DFT (r2SCAN) gives rock-salt ScBi (Fm-3m) a density of states within about 0.4 eV of the Fermi level of 0.177 states/eV per atom.
DFT (r2SCAN) gives SrCaIrAuIn₄ (No. 1) (+1% (001) biaxial strain) a density of states within about 0.4 eV of the Fermi level of 0.444 states/eV per atom, an energy relative to the unstrained cell of 1.342 meV/atom and a mean in-plane stress, positive in tension of 0.892 GPa.
DFT-PBEsol predicts that Cu₄Hg₂SnGeO₈ (No. 38) has a density of states within about 0.4 eV of the Fermi level of 0.425 states/eV per atom.
hybrid DFT (HSE06) predicts that Sn₆C₅Si₅ (No. 156) has a density of states within about 0.4 eV of the Fermi level of 0.132 states/eV per atom.
vdW-DF-C09 gives La₂YNi₉ (No. 166) a density of states within about 0.4 eV of the Fermi level of 1.000 states/eV per atom.
DFT-PBEsol gives BaLuP₂O₈ (No. 164) (+2% biaxial (0001) strain at constant perpendicular cell length) a density of states within about 0.4 eV of the Fermi level of 0.799 states/eV per atom, an energy relative to the unstrained cell of 6.867 meV/atom and a mean in-plane stress, positive in tension of 3.349 GPa.
r²SCAN+rVV10 gives CuNiO₂ (No. 47) a density of states within about 0.4 eV of the Fermi level of 0.494 states/eV per atom.
r²SCAN+rVV10 gives Ti₂Ru₂CoCuAl₂ (No. 115) (P-4m2 atomic arrangement with 67% mixed pairs) a density of states within about 0.4 eV of the Fermi level of 0.353 states/eV per atom and an energy relative to the P-4m2 order with 100% unlike pairs of -22.55 meV/atom.
DFT (LDA) predicts that Ti₂Re₂S₇Se (No. 156) (at a pressure of 2 GPa) has a density of states within about 0.4 eV of the Fermi level of 0.648 states/eV per atom and a largest spin moment on one atom of 0.001 μB.
DFT (r2SCAN) gives Sr3MnN3 (P63/m) (no spin) a density of states within about 0.4 eV of the Fermi level of 0.693 states/eV per atom.
DFT-PBEsol predicts that CrSb₂ (No. 34) (+2% uniaxial deformation along [100]) has a density of states within about 0.4 eV of the Fermi level of 0.428 states/eV per atom, a largest spin moment on one atom of 2.508 μB, an energy relative to the unstrained cell of 3.120 meV/atom and a uniaxial stress, positive in tension of 2.286 GPa. Measurements on unstrained CrSb2 (marcasite/loellingite type, Pnnm) find an ordered moment of 1.94 μB (for Cr, 4 K, neutron diffraction).
DFT (r2SCAN) predicts that Ni₆InGaN (No. 119) has a density of states within about 0.4 eV of the Fermi level of 0.597 states/eV per atom.
rev-vdW-DF2 predicts that Sb3InTe6 (R-3m) (R-3m order with 17% unlike pairs) has a density of states within about 0.4 eV of the Fermi level of 0.227 states/eV per atom and an energy relative to the R3m order of 1.642 meV/atom.
DFT (r2SCAN) gives Ca₂LuPd₇P₃ (No. 119) a density of states within about 0.4 eV of the Fermi level of 0.341 states/eV per atom, a shear modulus (Hill average) of 46.21 GPa, a Young's modulus (Hill average) of 123.5 GPa, an elastic constant C11 of 182.5 GPa, an elastic constant C12 of 85.91 GPa and an elastic constant C13 of 102.7 GPa.
MS-PBEl predicts that TaNb₂Mn₃ (No. 139) (I4/mmm atomic arrangement with 56% mixed pairs) has a density of states within about 0.4 eV of the Fermi level of 0.324 states/eV per atom.
BEEF-vdW gives paramontroseite VO₂ (+2% strain along [001], no Poisson relaxation) a density of states within about 0.4 eV of the Fermi level of 0.515 states/eV per atom, a spin polarisation near the Fermi level of 96.25 % and a largest spin moment on one atom of 1.054 μB.
rev-vdW-DF2 gives VMo₃S₇Te (No. 156) (using the TaMo₃S₇Te cell parameters) a density of states within about 0.4 eV of the Fermi level of 0.258 states/eV per atom, a spin polarisation near the Fermi level of -14.79 % and a largest spin moment on one atom of 0.614 μB.
hybrid DFT (HSE06) gives Pt₆Cu₈SnPb (No. 2) (-1% (001) biaxial strain) a density of states within about 0.4 eV of the Fermi level of 0.232 states/eV per atom.
DFT (r2SCAN) predicts that ScAl₂GeNO (No. 166) has a density of states within about 0.4 eV of the Fermi level of 0.454 states/eV per atom.
r²SCAN+SOC predicts that VNiAs (Pnma) (+1% uniaxial strain along [100]) has a density of states within about 0.4 eV of the Fermi level of 0.633 states/eV per atom.
DFT (r2SCAN) gives Ti₁₃Fe₃ (No. 38) (remark: doubtful: the cells may differ in a second way, such as a distortion that only some of them made, so their differences needn't come from the stated change) a density of states within about 0.4 eV of the Fermi level of 1.063 states/eV per atom.
DFT (r2SCAN) gives CoPtNi₃Al₅ (No. 107) (+3% biaxial (001) strain at constant perpendicular cell length) a density of states within about 0.4 eV of the Fermi level of 0.510 states/eV per atom, an energy relative to the unstrained cell of 24.02 meV/atom and a mean in-plane stress, positive in tension of 9.847 GPa.
SOGGA gives ReMo2PtSe8 (P2/m) a density of states within about 0.4 eV of the Fermi level of 0.675 states/eV per atom.
TASK predicts that SrPtPb (No. 198) (-1.5% (001) biaxial strain) has a density of states within about 0.4 eV of the Fermi level of 0.412 states/eV per atom.